[rev-vdW-DF2] the reaction cyclo[C(CH(CH3)2)CH2CH2C(CH3)CHCH]* → cyclo[C(CH(CH3)2)CHCH2C(CH3)CHCH]* + H* on Ru(0001) (remark: not checked against measurements): reaction energy (each species adsorbed separately) = -0.86 eV
[rev-vdW-DF2//r2SCAN+rVV10] fluorinated monoclinic HfO2(-111), with 18.3 F per nm², ligand transfer F* + AlCl(CH3)2 → Cl* + AlF(CH3)2, which hands Cl to a top Hf atom (originally bonded to 5 F and 3 O; already with 1 Cl in place of as many F), 1.31 nm² cell (remark: not checked against measurements; the ligand ends on another atom; the starting surface has a lower form; the surface is metastable, as it has a lower form): reaction energy (from the separated reactants to the separated products) = 0.07 eV, desorption energy of the gaseous product = 0.64 eV
[harmonic transition-state theory on rev-vdW-DF2] dissociation of adsorbed BCl2 into adsorbed BCl and Cl on Rh(111) (remark: this method missed its lab check on barriers): log10 of the forward rate constant in s⁻¹ (200 °C) = 11.2, log10 of the forward rate constant in s⁻¹ (300 °C) = 11.5, log10 of the forward rate constant in s⁻¹ (400 °C) = 11.8, log10 of the backward rate constant in s⁻¹ (300 °C, per site at unit coverages) = 3.8
[HSE06 + Boltzmann transport with a constant mean free path] Hf3Al3C5 in P63/mmc, r2SCAN structure (remark: the same calculation in r2SCAN missed its lab check; so anisotropic that a polycrystal's value can lie far from the mean; numerically unsure, as it hardly conducts in one direction): apparent carrier density from the size of the mean Hall coefficient at 295 K = 1.26 ×10²² cm⁻³
[r2SCAN on r2SCAN+rVV10 geometries] Mo(110), with half a layer of O in threefold hollows (2×1), C atom (bonded to H and 2 C; one of 5 alike) of intact adsorbed aniline, coverage 0.89 per nm²: Bader charge of C (ground state) = -0.01 e, Bader charge of C (with the core hole, counting its charge) = -1.24 e, adsorbate's gain of Bader electrons with the core hole (which overstates the charge transfer) = 0.61, range of the initial-state C 1s shifts over the like atoms (highest less lowest) = 0.19 eV
[r2SCAN+rVV10] amorphous SiO2 bearing 2.1 trimethylsiloxy groups and 2.1 OH groups per nm², etch step (*O)3Si(OSi(CH3)3) + HCl(g) → (*O)2SiCl(OSi(CH3)3) + *OH (HCl breaking the Si-O back bond), four-coordinate Si site, Si-O = 1.59/1.61/1.65/1.65 Å in the initial state, 1.65 Å bond dissociates, 1.45 nm² periodic cell (remark: one patch of a glass that a learned potential made; one site of one small amorphous model; charges from the smooth valence density): Bader charge of the reacting O atom at the transition state = -1.54 e, Bader charge of the reacting Si atom at the transition state = 3.16 e, Bader charge of the reacting Cl atom at the transition state = -0.72 e, Bader charge of the reacting H atom at the transition state = 0.69 e
[DD-r2SCAN] Si, substitutional vanadium impurity, most stable geometry for each charge state: relaxation volume (charge -1, Fermi level at the valence band top) = 6.4 Å³, relaxation volume (charge -1, Fermi level at the conduction band bottom) = 9.1 Å³, slope of the formation energy with tensile biaxial strain in the (001) plane (charge -1, Fermi level at the valence band top) = -50 meV/%, slope of the formation energy with tensile strain under uniaxial stress along [110] (charge -1, Fermi level at the valence band top) = -23 meV/%
[LC-ωPBE-D3(BJ)/SMD//B3LYP-D4 with no outer waters and a literature proton hydration energy] aqueous equilibrium [Ni(OH)3(H2O)3]⁻ ⇌ [Ni(OH)4]²⁻ + 2 H2O + H⁺ (remark: the same calculation in ωB97M-V/SMD missed its lab check; the method's mean absolute error on like measurements is 4.1 log units): pKa at 25 °C = 13.9
[RPBE//rev-vdW-DF2] CoSi(110) surface in P213, outer planes as cut: Co/Co/CoSi/Si at depths of 0.0/0.2/0.9/1.5 Å (remark: not checked against measurements): work function = 4.3 eV [observed: CoSi (P213): work function 4.87 eV (polycrystal)]
[rev-vdW-DF2 on r2SCAN+rVV10 geometries] one Sc atom on suspended single-layer h-BN with a double vacancy (remark: the same calculation in r2SCAN+rVV10 missed its lab check): binding energy (at its deepest site, against the free atom, positive if bound) = 8.35 eV, energy relative to the free atom (at the transition state for passing through) = -7.36 eV, energy relative to an adatom on the pristine sheet (at its deepest site) = -7.81 eV, energy relative to an adatom on the pristine sheet (at the transition state for passing through) = -6.83 eV
[DFT-PBEsol] L10 PtZn (remark: not checked against measurements): product ρλ of resistivity and mean free path (constant mean free path, along a) = 12.7 ×10⁻¹⁶ Ω m², product ρλ of resistivity and mean free path (constant mean free path, along c) = 7.79 ×10⁻¹⁶ Ω m², product ρλ of resistivity and mean free path (constant mean free path, averaged over directions) = 10.5 ×10⁻¹⁶ Ω m²
[HSE06 + one-dimensional multiphonon theory] AlN, Hg_Al, μ_tot(q = 0) = 1 μB, μ_tot(q = -1) = 0 μB (remark: from an extrapolated curve; other routes probably dominate; near or past the s-wave limit, so it only shows fast capture; such values missed their lab check badly, and real capture can be far faster): direct multiphonon capture cross-section at 300 K (hole capture at charge -1) = 9.5e-15 cm², direct multiphonon capture cross-section at 150 K (hole capture at charge -1) = 1.1e-14 cm², direct multiphonon capture cross-section at 450 K (hole capture at charge -1) = 1.1e-14 cm², direct multiphonon capture coefficient at 300 K (hole capture at charge -1) = 8.8e-08 cm³/s, activation energy of the capture cross-section near 300 K (hole capture at charge -1) = 0.00 eV